compound	space group	system	functional	average nearest-neighbor distance ⟨d_NN⟩ [Å]	geometric slab thickness excluding atomic radii [Å]	shortest interatomic contact [Å]
GeMn₂ (100)	I4/mmm, no. 139	8.8 Å film	r²SCAN	2.553	7.973	2.495